Q: What does transition-state theory on HSE06-D3(BJ)//r2SCAN+rVV10 give for the reaction GaCH3(g) + H* → GaH(CH3)* (insertion in a surface bond) at a surface Si atom on H-covered Si(110) (1.25 nm² cell) (remark: not checked against measurements)?
A: The base-10 logarithm of the forward reaction rate (s⁻¹ per vacant site) for the gaseous reactant at 1 Torr and 400 °C is 0.6, the base-10 logarithm of the forward reaction rate (s⁻¹ per vacant site) for the gaseous reactant at 1 Torr and 600 °C is 1.0, the base-10 logarithm of the forward reaction rate (s⁻¹ per vacant site) for the gaseous reactant at 1 Torr and 800 °C is 1.3, the base-10 logarithm of the forward reaction rate (s⁻¹ per vacant site) for the gaseous reactant at 1 Torr and 1000 °C is 1.6, the log10 of the first-order rate constant in s⁻¹ for barrier crossing from the adsorbed state at 400 °C is 7.3 and the log10 of the first-order rate constant in s⁻¹ for barrier crossing from the adsorbed state at 600 °C is 8.3.

Q: What does transition-state theory on ωB97M-V//r2SCAN+rVV10 with a CCSD(T) cluster correction give for the etch step (*O)3SiF + HF(g) → (*O)2SiF2 + *OH (HF breaking the Si-O back bond, with a neighbouring group of the surface as the proton's relay) on α-cristobalite SiO₂(101) with 4.9 Q3 silanols per nm² (1.63 nm² slab cell) (remark: r2SCAN+rVV10 missed its lab check on barriers)?
A: The log10 of the rate per vacant site in s⁻¹ for barrier crossing from the gas phase, 1 Torr and 25 °C is -23.6, the log10 of the rate per vacant site in s⁻¹ for barrier crossing from the gas phase, 1 Torr and 250 °C is -12.9, the log10 of the rate per vacant site in s⁻¹ for barrier crossing from the gas phase, 1 Torr and 600 °C is -7.1, the log10 of the first-order rate constant in s⁻¹ for reaction of the adsorbed reactant at 25 °C is -22.5, the log10 of the first-order rate constant in s⁻¹ for reaction of the adsorbed reactant at 250 °C is -7.9 and the log10 of the first-order rate constant in s⁻¹ for reaction of the adsorbed reactant at 600 °C is -0.2.